We ran HSE06 on AgInSnSe4 (I-4, #82) and found that its calculated E_g is 1.56 eV. Experimentally, AgInSnSe4 (tetragonal) has a band gap of 0.94 eV.
We ran HSE06 on Ga2SbS4 (P4/nnc) and found that its calculated E_g is 2.99 eV.
We ran r²SCAN on Ta4SiC2As (P-6m2, #187) and found that its calculated E_g is 0.00 eV.
When MgNb2Rh2 (P4/mbm) is calculated with r²SCAN, the calculated E_g is 0.00 eV.
When C10H15N3O4 (Pc) is calculated with HSE06, the calculated E_g is 2.61 eV.
When ordered Sr0.25Ca0.75Zn (P4/mmm, #123) is calculated with r²SCAN, the calculated E_g is 0.00 eV.
We ran HSE06 on Cs2VCl6 (I4/mmm, #139) and found that its calculated E_g is 2.41 eV.
We ran r²SCAN on LaAgZn2 (Pnma, #62) and found that its calculated E_g is 0.00 eV.
When SrDyIO6 (P-31c, #163) is calculated with r²SCAN (remark: 4f levels left out), the calculated E_g is 3.35 eV.
We ran HSE06 on Ni3CrTe4 (P-43m, #215) and found that its calculated E_g is 0.00 eV.
We ran HSE06 on MgCoTeO6 (P312, #149) and found that its calculated E_g is 2.59 eV.
When Zn3NF3 (Pm-3m, #221) is calculated with HSE06, the calculated E_g is 2.95 eV.
We ran HSE06 on Cs2KScSb2 (Ibam, #72) and found that its calculated E_g is 1.79 eV.
When K3Hg2Cl7 (I4/mmm, #139) is calculated with HSE06, the calculated E_g is 1.69 eV.
When DyTeI (Pmmn, #59) is calculated with HSE06 (remark: 4f levels left out), the calculated E_g is 1.99 eV.
We ran HSE06 on TlAg3Br6Cl2 (C2/m) and found that its calculated E_g is 0.00 eV.
When C18H20 (P21/c, #14) is calculated with HSE06, the calculated E_g is 5.29 eV.
When KNpH2F8 (P-1, #2) is calculated with HSE06, the calculated E_g is 3.66 eV.
When BaSr11Al4O16F4 (P422) is calculated with HSE06, the calculated E_g is 5.97 eV.
When Cs3Rb2US6 (C2/m, #12) is calculated with HSE06, the calculated E_g is 0.19 eV.
We ran r²SCAN+rVV10 on AgGaP2S6 (C2) and found that its calculated E_g is 1.30 eV.
We ran HSE06 on LiPdF5 (C2/c, #15) and found that its calculated E_g is 2.42 eV.
When Sr5AgO6 (C2/m, #12) is calculated with HSE06, the calculated E_g is 1.50 eV.
When CuAt2O6 (P21, #4) is calculated with r²SCAN+U, the calculated E_g is 2.01 eV.
We ran HSE06 on KAl(BH4)4 (Fddd, #70) and found that its calculated E_g is 7.96 eV.
We ran HSE06 on GaTi5Se8 (P1, #1) and found that its calculated E_g is 0.43 eV.
When CaOsBr6 (C2/m, #12) is calculated with HSE06, the calculated E_g is 1.51 eV.
When CsCeIn2Br6 (R3, #146) is calculated with HSE06, the calculated E_g is 3.65 eV.
When LaPd2Sn (Pnma, #62) is calculated with r²SCAN, the calculated E_g is 0.00 eV.
When LiAc2IrO6 (R-3, #148) is calculated with HSE06, the calculated E_g is 1.27 eV.
We ran HSE06 on C11H12O5N2 (P1, #1) and found that its calculated E_g is 3.69 eV.
When Nb2Rh2GaBi (I-42d, #122) is calculated with r²SCAN, the calculated E_g is 0.67 eV.